InPdPt (C2/m), (100) surface | r2SCAN meta-GGA | surface energy 1.23 J/m2
AuCeSb (P6_3/mmc), (10-12) surface | r²SCAN+rVV10 | surface energy 0.76 J/m2
C15 LaPt2 (Fd-3m), (110) surface | DFT (PBE) | surface energy 1.28 J/m2
BrCuKr (P4/nmm), (101) surface | r²SCAN+D4 | surface energy 0.14 J/m2
Cl2I2Rb2Yb (I4/mmm), (001) surface | r²SCAN+rVV10 | surface energy 0.14 J/m2
Br2Cs2I2Yb (I4/mmm), (101) surface | r²SCAN+rVV10 (remark: perhaps lowered by a distortion) | surface energy 0.22 J/m2
Ni2RaSi2Sr (Pmc2_1), (010) surface, no spin | r2SCAN meta-GGA | surface energy 0.52 J/m2
BaNiSn (Pnma), (010) surface, no spin | r2SCAN meta-GGA | surface energy 0.39 J/m2
H2N2Th (Pnma), (101) surface | r²SCAN+rVV10 | surface energy 0.73 J/m2
O3Se5W2 (Cc), (111) surface | r²SCAN+rVV10 (remark: perhaps lowered by a distortion) | surface energy 0.32 J/m2
Y2Hf4Mo9Re3 (P-3m1), (0001) surface, another cut | DFT (PBE) | surface energy 2.09 J/m2
AuCu3-type In3Y, (110) surface | r²SCAN+rVV10 | surface energy 1.05 J/m2
LiPt (P-6m2), (10-10) surface | r2SCAN meta-GGA | surface energy 1.39 J/m2
KSbZn (P6_3/mmc), (11-23) surface | r²SCAN+rVV10 | surface energy 0.57 J/m2
Au2La (Imma), (010) surface | r²SCAN+rVV10 | surface energy 1.22 J/m2
CaN4Nb2Zr (R-3m), (01-18) surface | DFT (PBE) | surface energy 1.00 J/m2
rutile TaO2 (P42/mnm), (100) surface | r2SCAN meta-GGA | surface energy 1.58 J/m2
TaON (P213), (211) surface | r2SCAN meta-GGA (remark: perhaps lowered by a distortion) | surface energy 0.69 J/m2
CaAu2 (Imma), (121) surface | r²SCAN+rVV10 | surface energy 0.91 J/m2
HfWAs4 (Cm), (010) surface | r²SCAN+rVV10 | surface energy 1.85 J/m2
B2CsIr2 (I4/mmm), (001) surface, another cut | r²SCAN+rVV10 | surface energy 0.78 J/m2
LiYPtPb (F-43m), (100) surface | r2SCAN meta-GGA (remark: may be polar) | surface energy 1.05 J/m2
Ce2H3N3 (Pm), (001) surface, another cut | r²SCAN+rVV10 (remark: may be polar) | surface energy 0.74 J/m2
RhTi2 (I4/mmm), (101) surface | r²SCAN+rVV10 | surface energy 2.74 J/m2
Ba3GeO (Pnma), (001) surface | r²SCAN+rVV10 | surface energy 0.62 J/m2
CuSe (P4/nmm), (001) surface | r2SCAN meta-GGA | surface energy 0.13 J/m2
marcasite FeTe2 (Pnnm), (010) surface, no spin | r²SCAN+rVV10 | surface energy 1.19 J/m2
BeO4Rh2 (Fd-3m), (100) surface | r2SCAN meta-GGA (remark: may be polar) | surface energy 1.92 J/m2
MgGaCl3 (R-3), (01-15) surface | r²SCAN+rVV10 | surface energy 0.19 J/m2
BaLuPt2 (P2_1/m), (001) surface | r2SCAN meta-GGA | surface energy 0.68 J/m2
HfSeS (F-43m), (311) surface | r²SCAN+rVV10 | surface energy 0.86 J/m2
Au3BaSi3Th2 (P-6m2), (0001) surface, another cut | DFT (PBE) | surface energy 0.88 J/m2